crystal & space group & functional & computed band gap [eV] \\
\hline
AsOSiU & Pmmn & r2SCAN & 0.0 \\